First-principles data

[WC] CaIr2SiGe in I4mm, -1% biaxial strain in the (100) plane: density of states within about 0.2 eV of the Fermi level = 0.275 states/eV per atom